Q: What does a test of r2SCAN's magnetic order (no splitting calculated) give for LiNiH3 (space group Pm-3m)?
A: The HSE06 mean altermagnetic band splitting is 0.000 eV.

Q: What does a test of r2SCAN's magnetic order (no splitting calculated) give for PdTlF3 (space group Fd-3m, #227)?
A: The HSE06 mean altermagnetic band splitting is 0.000 eV.

Task: estimate the a study of an altermagnet's splitting in HSE06 (with r2SCAN+U's k-mesh correction) result for CrTiSiO5 (space group C2/c) (remark: from a coarse k-mesh).
Answer: HSE06 mean altermagnetic band splitting 0.200 eV

Task: estimate the a test of r2SCAN's magnetic order (no splitting calculated) result for brucite-type FeO2H2.
Answer: HSE06 mean altermagnetic band splitting 0.000 eV

Task: estimate the a test of r2SCAN's magnetic order (no splitting calculated) result for V2RbSe2F (space group P4/mmm, #123).
Answer: HSE06 mean altermagnetic band splitting 0.000 eV

Task: estimate the a study of an altermagnet's splitting in HSE06 (with r2SCAN+U+rVV10's k-mesh correction) result for MnCdCl4 (space group Fdd2, #43).
Answer: HSE06 mean altermagnetic band splitting 0.052 eV

Q: What does a study of an altermagnet's splitting in HSE06 (with r2SCAN+U's k-mesh correction) give for Co2PO5H (space group Pnnm, #58) (remark: from a coarse k-mesh)?
A: The HSE06 mean altermagnetic band splitting is 0.007 eV.

Task: estimate the a test of r2SCAN+rVV10's magnetic order (no splitting calculated) result for VS2I2 (space group P-1, #2).
Answer: HSE06 mean altermagnetic band splitting 0.000 eV

Task: estimate the a test of r2SCAN's magnetic order (no splitting calculated) result for PtCuO2 (space group I4_122, #98).
Answer: HSE06 mean altermagnetic band splitting 0.000 eV

Task: estimate the a study of an altermagnet's splitting in HSE06 (with r2SCAN's k-mesh correction) result for FeNaF4 (space group Fdd2, #43).
Answer: HSE06 mean altermagnetic band splitting 0.060 eV

Task: estimate the a test of r2SCAN+U's magnetic order (no splitting calculated) result for Fe4SiO9PF (space group Pmn2_1, #31).
Answer: HSE06 mean altermagnetic band splitting 0.000 eV

Task: estimate the a test of r2SCAN's magnetic order (no splitting calculated) result for double perovskite RuCuLa2O6.
Answer: HSE06 mean altermagnetic band splitting 0.000 eV

Q: What does a study of an altermagnet's splitting in HSE06 (with r2SCAN's k-mesh correction) give for CoMnO5P (space group C2/c, #15) (remark: from a coarse k-mesh)?
A: The HSE06 mean altermagnetic band splitting is 0.075 eV.

Task: estimate the a test of r2SCAN+U's magnetic order (no splitting calculated) result for Fe(SO4)F (space group C2/c).
Answer: HSE06 mean altermagnetic band splitting 0.000 eV

Task: estimate the a study of an altermagnet's splitting in HSE06 (with r2SCAN+U's k-mesh correction) result for AlFeO3 (space group R3c, #161).
Answer: HSE06 mean altermagnetic band splitting 0.045 eV

Task: estimate the a test of r2SCAN+U's magnetic order (no splitting calculated) result for Ni2CdF7 (space group P2_1/c, #14).
Answer: HSE06 mean altermagnetic band splitting 0.000 eV

Task: estimate the a test of r2SCAN+U's magnetic order (no splitting calculated) result for O'3-NiNaO2 (space group C2/m, #12).
Answer: HSE06 mean altermagnetic band splitting 0.000 eV

Q: What does a study of an altermagnet's splitting in HSE06 (with r2SCAN's k-mesh correction) give for MnNa2H2O (space group Cc, #9) (remark: from a coarse k-mesh)?
A: The HSE06 mean altermagnetic band splitting is 0.113 eV.

Task: estimate the a study of an altermagnet's splitting in HSE06 (with r2SCAN+U's k-mesh correction) result for Ge2VO6 (space group P4_2/mnm, #136) (remark: from a coarse k-mesh).
Answer: HSE06 mean altermagnetic band splitting 0.034 eV

Task: estimate the a study of an altermagnet's splitting in HSE06 (with r2SCAN's k-mesh correction) result for OsCrCa2O6 (space group P2_1/m, #11).
Answer: HSE06 mean altermagnetic band splitting 0.025 eV

Task: estimate the a test of r2SCAN+rVV10's magnetic order (no splitting calculated) result for CrCuTlF6 (space group C2/c, #15).
Answer: HSE06 mean altermagnetic band splitting 0.000 eV

Task: estimate the a study of an altermagnet's splitting in HSE06 (with r2SCAN+U's k-mesh correction) result for Mn2BrCl3 (space group P21).
Answer: HSE06 mean altermagnetic band splitting 0.080 eV

Task: estimate the a study of an altermagnet's splitting in HSE06 (with r2SCAN's k-mesh correction) result for Cu3Ba4TlO8 (space group P4/mnc, #128) (remark: from a coarse k-mesh).
Answer: HSE06 mean altermagnetic band splitting 0.049 eV

Task: estimate the a test of r2SCAN+U's magnetic order (no splitting calculated) result for KCr3O8 (space group C2/m).
Answer: HSE06 mean altermagnetic band splitting 0.000 eV